Computed values

At the HSE06 level, the (Si_Al + H_i) complex in alpha-Al2O3 (charge +1, spin 1/2, about C1 symmetry, nucleus: Al with 6 O at 1.87 to 2.00 Å and 1 H at 1.91 Å, 1.91 Å from the atom with the most spin) (remark: this charge is never the stable one; the isotropic part lacks core polarization) shows a ²⁷Al principal hyperfine constant Aii (smallest in magnitude) of -19.5 MHz, an intermediate-magnitude principal component of A(²⁷Al) of -30.1 MHz and a principal ²⁷Al hyperfine coupling of largest magnitude of -30.2 MHz.
According to HSE06, V_Al in w-AlN (charge 0, spin 3/2, about C3v symmetry, nucleus: Al with 4 N at 1.86 to 1.91 Å, 3.13 Å from the atom with the most spin, mean of 3 alike) (remark: the isotropic part lacks core polarization) has a ²⁷Al principal hyperfine constant Aii (smallest in magnitude) of -6.16 MHz, an intermediate-magnitude principal component of A(²⁷Al) of -6.97 MHz and a principal ²⁷Al hyperfine coupling of largest magnitude of -7.28 MHz.